PBEsol+D3 predicts that cubic GaH5Sr [F-43m, #216] has a computed band gap of 2.7 eV.

DD-r²SCANH gives AuAlS2 [R-3m] a computed band gap of 2.7 eV.

DFT-r2SCAN gives rhombohedral BaMg2O8P2 [R-3, #148] a computed band gap of 6.4 eV.

LC-ωPBE predicts that monoclinic MgPb2S4Sn [P2/m, #10] has a computed band gap of 3.9 eV.

DFT-r2SCAN gives YTaGa [P4/nmm] a computed band gap of 0.0 eV.

GW (G0W0 from PBEsol) predicts that rhombohedral CsLaSeTe [R3m, #160] has a computed band gap of 2.6 eV.

BLYP gives cubic BC4CuN4 [P-43m, #215] a computed band gap of 3.2 eV.

DFT-HSE06 gives trigonal BGa4N6Y [P3m1, #156] a computed band gap of 2.8 eV.

DFT-r2SCAN gives orthorhombic Co4NbTa4W2Zr [Amm2, #38] (under biaxial strain of +0.75% in the (001) plane) a computed band gap of 0.0 eV.

DFT-HSE06 predicts that tetragonal ordered Ni2Ge0.5Si0.5 [P4mm, #99] has a computed band gap of 0.0 eV.

GW (G0W0 from r²SCAN) predicts that monoclinic ordered Ga0.5In0.5P [C2/m, #12] has a computed band gap of 1.1 eV. Experimentally, Ga0.5In0.5P (alloy, F-43m) has a band gap of 1.9 eV (298 K, direct, random alloy (disordered Ga/In)).

DFT-HSE06 predicts that tetragonal GaMg4Zn [I422, #97] has a computed band gap of 0.0 eV.